Y$_2$NiAuGa$_4$ (space group Amm2) / r2SCAN / DOS at E$_F$ with SOC 0.24 per eV per atom
Y$_4$CoAg (space group F$\bar{4}$3m) / r2SCAN / NN Y–Co separation 2.73 angstrom / distance between nearest silver atoms 3.02 angstrom / NN Y–Ag separation 3.21 angstrom
LiSr$_3$IrO$_6$ (space group C2/c), Mössbauer hyperfine parameters of 193Ir / r2SCAN / Ir isomer shift relative to Ir metal 0.14 mm/s
La6OsO12 (space group R-3) / r2SCAN / net magnetic moment μ 0.11 Bohr magnetons per atom
SrPt5Ge3 (space group Cmcm) / r2SCAN / volume 18.5 Å³/atom
Ba$_4$Pt$_2$Br (space group R$\bar{3}$m) / r2SCAN+rVV10 / mean Ba Bader volume 36.7 Å3 / mean Pt Bader volume 41.9 Å3 / mean Br Bader volume 42.3 Å3
Zn$_{17}$In$_2$ (space group R$\bar{3}$m) / r2SCAN / mean Bader effective charge Q$_B$ of Zn -0.03 e / mean Bader effective charge Q$_B$ of In 0.28 e
La2SbS5Br (space group Pnma) / r2SCAN / distance between nearest sulfur atoms 2.08 angstrom / NN Sb–S separation 2.40 angstrom / NN La–S separation 2.98 angstrom / NN La–Br separation 3.15 angstrom
K$_2$BaUF$_8$ (space group I$\bar{4}$m2) / r2SCAN+U shifted to the HSE06 gap / E$_{onset}$ (direct absorption, α = 1/μm) 6.63 eV / calculated E$_{onset}$ − E$_g$ 3.17 eV / E$_{onset}$ (direct absorption, α = 10/μm) 6.90 eV / 589 nm absorption coefficient due to k-conserving transitions 0.00 per μm / theoretical maximum power conversion efficiency of a 0.5 μm thick solar cell from direct absorption 0.0 %
Sr$_3$Fe$_2$WO$_9$ (space group C2/m) / r2SCAN+U / mass per unit volume 6.33 g/cm^3
YZn$_2$In (space group Pmma) / r2SCAN / bulk resistivity times mean free path along the axis where the product is largest 25.4 ×10⁻¹⁶ Ω m²
Sr$_3$Rh$_2$O$_7$ (space group I4/mmm) / r2SCAN / ε″ (interband, 0.5 eV) 0.86 / ε″ (interband, 0.75 eV) 0.31 / ε″ (interband, 1 eV) 1.3 / ε″ (interband, 1.25 eV) 1.4 / ε″ (interband, 1.5 eV) 2.9 / ε″ (interband, 2 eV) 4.2
Ba$_3$Ga$_2$Sn$_4$ (space group C2/m) / r2SCAN / n(Sn 5s) per atom summed over filled states 1.5 / mean energy of the filled tin 5s states measured from the Fermi level -7.28 eV / n(Sn 5p) per atom summed over filled states 3.2 / mean energy of the filled tin 5p states measured from the Fermi level -2.24 eV
Ti$_2$Mn$_3$Al (space group P4/mmm) / r2SCAN / real part ε$_1$ of the complex permittivity for 633 nm light 1.8 / ε″(633 nm) 17
Ca$_4$P$_2$Te (space group I$\bar{4}$2d) / r2SCAN+rVV10 / n(P 3p) per atom summed over filled states 5.0 / band center ε_3p − E$_{VBM}$ of occupied P states -1.22 eV / n(Te 5s) per atom summed over filled states 1.8 / band center ε_5s − E$_{VBM}$ of occupied Te states -11.12 eV / n(Te 5p) per atom summed over filled states 5.3 / band center ε_5p − E$_{VBM}$ of occupied Te states -2.75 eV
Ba2ZnSbSe5 (space group Cmc21) / r2SCAN+rVV10 / mean Ba Bader volume 26.7 Å3 / mean Zn Bader volume 15.0 Å3 / mean Sb Bader volume 20.7 Å3 / mean Se Bader volume 33.4 Å3
pyrite-type manganese disulfide / r2SCAN / net magnetic moment μ 0.00 Bohr magnetons per atom
Dy1 Pt2 Si2 (space group I4/mmm) / r2SCAN / real part ε$_1$ of the complex permittivity for 633 nm light -3.1 / ε″(633 nm) 12
Ca$_4$Ag$_3$Zn (space group Pmm2) / r2SCAN / spectral reflectance R(λ) at 450 nm 67 % / spectral reflectance R(λ) at 550 nm 71 % / spectral reflectance R(λ) at 633 nm 69 % / spectral reflectance R(λ) at 650 nm 68 %
Fr$_3$EuF$_6$ (space group R$\bar{3}$m) / r2SCAN shifted to the HSE06 gap / zero-frequency electronic refractive index 1.44 / high-frequency dielectric constant 2.06 / index of refraction n for 589 nm light 1.44 / birefringence in the long-wavelength limit 0.005 / Δn at 589 nm 0.005 / Abbe number V$_d$ 110
TaPt9Al2 (space group P4/mmm) / r2SCAN / DOS at E$_F$ with SOC 0.39 per eV per atom / spin-orbit-corrected cohesive energy E$_{coh}$ 5.82 eV/atom
Rb$_2$MoO$_4$ (rubidium molybdate) (space group C2/m) / r2SCAN shifted to the HSE06 gap / refractive index (589 nm, 37° from c) 1.76 / refractive index along the b axis at 589 nm 1.77 / refractive index at 589 nm for light polarized at 11° to a 1.77
HfAl2Ge (space group I4/mmm) / r2SCAN / mean Bader effective charge Q$_B$ of Hf 1.04 e / mean Bader effective charge Q$_B$ of Al 0.10 e / mean Bader effective charge Q$_B$ of Ge -1.24 e
CuHgTeCl (space group Pbam) / r2SCAN+rVV10 / mean Cu Bader volume 17.0 Å3 / mean Hg Bader volume 26.0 Å3 / mean Te Bader volume 33.4 Å3 / mean Cl Bader volume 29.2 Å3